First-principles data

When CaCr₂(P₂O₇)₂ in P1 is calculated with r²SCAN+U, the hole mass (at 4° from c) is 2.5 m_e and the hole mass (at 7° from a) is 27 m_e.

When Cu2AgAl in Pmmn is calculated with DFT (r2SCAN), the absorption of a small sphere in water (400 to 700 nm) is 28 μm²/μm³ and the absorption of a small sphere in water (700 to 1350 nm) is 1.7 μm²/μm³.

When Ba₂Pd₄Bi₃Sb in P4̄m2 is calculated with r²SCAN+rVV10, the states at the Fermi level is 0.50 per eV per atom.

We ran r²SCAN+rVV10 on CsSeS in P1̄ and found that its distance to the next valence band is 0.73 eV.